Calculated properties

According to r2SCAN meta-GGA, Pt2IrMg3 (space group #65) has a computed E_gap of 0.00 eV. According to r2SCAN meta-GGA, Ga3Ir4MnLa2 (space group #115) has a N(EF) including spin-orbit coupling of 0.41 per eV per atom. At the r²SCAN+U level, K2NaVF6 (space group R-3m) shows a V local moment of 1.53 μ_B. According to r²SCAN+rVV10, ScBi2Tl3S6 (space group #12) has a ΔE(VB1–VB2) of 0.67 eV. According to r2SCAN meta-GGA, Zr2NpK3S6 (space group #12) has an average Bader charge of K of 0.79 e, an average Bader charge of Np of 1.82 e, an average Bader charge of Zr of 1.98 e and an average Bader charge of S of -1.36 e. At the r2SCAN meta-GGA level, PaGaHgO5 (space group #15) shows a cell volume per atom of 16.9 Å3/atom. According to r2SCAN meta-GGA, Ti5Ta5Mo2 (space group C2/m) has a Re(ε) at 633 nm of -4.1 and an imaginary part of the dielectric function at 633 nm of 15. According to r²SCAN shifted to the HSE06 gap, RuZnLaBaO6 (space group #1) has a computed blueshift of the absorption onset from the bandgap of 0.12 eV, an energy at which direct absorption first reaches 10 per micrometre of 2.97 eV, an optical absorption coefficient for vertical transitions at a wavelength of 589 nm of 0.00 per μm and an ideal solar cell efficiency for a 0.5 μm thick absorber with direct absorption only of 7.6 %.